At the r2SCAN and HSE06 level, LaPtCrO6 [P-31c] shows a highest polar longitudinal frequency of 681 cm-1.

At the r²SCAN level, Na(H3PO4)(HSO4) [P2_1] (remark: signs depend on the cell's orientation) shows a second-harmonic coefficient (d16) of -0.54 pm/V, a second-harmonic coefficient (d22) of -0.34 pm/V, a second-harmonic coefficient (d23) of -0.15 pm/V and a second-harmonic coefficient (d14) of 0.07 pm/V.